{"formula": "the reaction Mo(CH2CHCH2)Cp(CO)2* → Mo(cyclo[CCHCHCHCH])(CH2CHCH2)(CO)2* + H* on Mo(110) precovered with 4.6 H per nm²", "case": "1.75 nm² cell", "xc": "optB88-vdW//rev-vdW-DF2", "remark": "the same calculation in rev-vdW-DF2 missed its lab check on clean surfaces' barriers; a bond is so stretched that an adsorbate may be little more than its pieces; an adsorbed state may be short-lived; the barrier may be far too high, as the path may not begin at the reactant's lowest pose", "activation barrier from the adsorbed reactant [eV]": 1.16}
{"formula": "the reaction CH3NC* → CH2NC* + H* on Al/Rh-terminated RhAl(110)", "xc": "r²SCAN+rVV10//rev-vdW-DF2", "remark": "the same calculation in rev-vdW-DF2 missed its lab check; the barrier may be too low, as DFT didn't follow the whole path", "activation barrier from the adsorbed reactant [eV]": 1.50}
{"formula": "loss of one H atom from adsorbed (CH₃)₃CNH₂ to the N/Ti-terminated TiN(100) surface, leaving (CH₃)₃CNH* and H*", "xc": "RPBE//rev-vdW-DF2", "activation barrier from the adsorbed reactant [eV]": 1.14, "energy of the transition state relative to the gas-phase reactant [eV]": 1.04}
{"formula": "cleavage of hydrogen from surface-bound CH₂C(CH₂)N, with CH₂C(CH)N and H both staying adsorbed, on TaSi₂(101̄2) terminated by silicon", "xc": "optB88-vdW//rev-vdW-DF2", "remark": "the same calculation in rev-vdW-DF2 missed its lab check; the surface itself rearranges", "activation barrier from the adsorbed reactant [eV]": 0.93}
{"formula": "reaction RhO(Cp)* → RhO* + (Cp)* on Rh(111)", "xc": "rev-vdW-DF2", "remark": "this method missed its lab check; DFT didn't follow the whole path", "activation barrier from the adsorbed reactant [eV]": 0.78}
{"formula": "reaction Ir(hfac)(CO)* → Ir(hfac)* + CO* on Ir(211)", "case": "hfac: hexafluoroacetylacetonate", "xc": "r²SCAN+rVV10//rev-vdW-DF2", "remark": "the same calculation in rev-vdW-DF2 missed its lab check", "activation barrier from the adsorbed reactant [eV]": 0.27}
{"formula": "surface reaction AlH(N(CH₃)₃)(ads) → AlH(ads) + N(CH₃)₃(ads) on Cu(111)", "xc": "optB88-vdW//rev-vdW-DF2", "remark": "the same calculation in rev-vdW-DF2 missed its lab check", "activation barrier from the adsorbed reactant [eV]": 0.64}
{"formula": "reaction Cu(hfac)2* → Cu(CF3C(O)CC(CF3)O)(hfac)* + H* on Al-terminated θ-CuAl2(001)", "case": "hfac: hexafluoroacetylacetonate", "xc": "rev-vdW-DF2", "remark": "this method missed its lab check; the surface itself rearranges; it probably has a faster way to split", "activation barrier from the adsorbed reactant [eV]": 2.24, "energy of the transition state relative to the gas-phase reactant [eV]": -3.92}
{"formula": "bond scission of adsorbed CH₃CH(CH₃)NCHCNC(CH₃)CH₃ that gives CH₃CH(CH₃)NCHCNC(CH₂)CH₃* and H* on nickel (111)", "xc": "RPBE//rev-vdW-DF2", "activation barrier from the adsorbed reactant [eV]": 1.24}
{"formula": "cleavage of bromine from surface-bound Al(C₂H₅)₃Br, with Al(C₂H₅)₃ and Br both staying adsorbed, on Al₃Ti(110) terminated by aluminum", "xc": "rev-vdW-DF2", "remark": "this method missed its lab check; a reactant or product has no intact minimum", "activation barrier from the adsorbed reactant [eV]": 0.35}
{"formula": "surface reaction PH₃* → PH₂* + H* on the Si-terminated IrSi(011) surface (axes b < a < c)", "xc": "rev-vdW-DF2", "remark": "this method missed its lab check; the saddle has no imaginary mode on a rigid slab", "activation barrier from the adsorbed reactant [eV]": 0.27, "energy of the transition state relative to the gas-phase reactant [eV]": -0.97}
{"formula": "reaction CoCp(CO)* → Co(CO)* + (Cp)* on Al/Co-terminated CoAl(110)", "xc": "r²SCAN+rVV10//rev-vdW-DF2", "remark": "the same calculation in rev-vdW-DF2 missed its lab check; the energy of spin polarization is rev-vdW-DF2's; may be too high, as its change with spin is borrowed; DFT didn't follow the whole path; the slab's lower magnetic state isn't used", "activation barrier from the adsorbed reactant [eV]": 1.44}
{"formula": "the reaction CHCCHCHCC* → CCHCHCC* + CH* on Ru(10-11)", "xc": "r²SCAN+rVV10//rev-vdW-DF2", "remark": "the same calculation in rev-vdW-DF2 missed its lab check", "activation barrier from the adsorbed reactant [eV]": 1.02}
{"formula": "the reaction COH* → OH* + C* on Al/Ir-terminated IrAl(110)", "xc": "RPBE//rev-vdW-DF2", "activation barrier from the adsorbed reactant [eV]": 1.08}
{"formula": "*SiCl₃N(C(CH₃)(NCH₃))(CH₃) → *SiCl₂N(C(CH₃)(NCH₃))(CH₃) + *Cl on CoSi(100) (Co/Si-term.)", "xc": "r²SCAN+rVV10//rev-vdW-DF2", "remark": "the same calculation in rev-vdW-DF2 missed its lab check; a lower, chelated state may have been missed; DFT didn't follow the whole path; the slab's lower magnetic state isn't used", "activation barrier from the adsorbed reactant [eV]": 0.25}
{"formula": "SiHF₂* dissociation into SiF₂* and H* on the Si-terminated C49-TiSi₂(021) surface (a < c < b)", "xc": "r²SCAN+rVV10//rev-vdW-DF2", "remark": "the same calculation in rev-vdW-DF2 missed its lab check; the barrier may be too low, as DFT didn't follow the whole path", "activation barrier from the adsorbed reactant [eV]": 0.61}